Formula & Symmetry & Case & Functional & Remark & Isotropic ⁷³Ge hyperfine coupling a [MHz] & Axial ⁷³Ge hyperfine coupling b (A∥ = a + 2b) [MHz] \\
\hline
rutile GeO₂ & P4₂/mnm & substitutional N impurity at the O site complexed with a H interstitial defect, charge +1, spin 1/2, about Cs symmetry, nucleus: Ge with 5 O at 1.87 to 1.89 Å and 1 N at 1.95 Å, 1.95 Å from the atom with the most spin & r²SCAN on HSE06 geometries & the isotropic part lacks core polarization & 13.2 & 0.48 \\
zinc-blende SiGe & F-43m & interstitial Fe, an ordered alloy, charge 0, spin 1, about Td symmetry, nucleus: Ge with 4 Si at 2.40 Å, 4.8 Å from the atom with the most spin, mean of 4 alike & r²SCAN on HSE06 geometries & the isotropic part lacks core polarization & 3.83 & -0.08 \\